DFT results

crystal & space group & theory & result \\
\hline
CaTi2O4 & I41/a & r2SCAN+U & hole eff. mass (ab plane) 45 mₑ; effective hole mass along the crystallographic c axis 21 mₑ \\
CsRuInH6 & P312 & r2SCAN & hole eff. mass (ab plane) 5.2 mₑ \\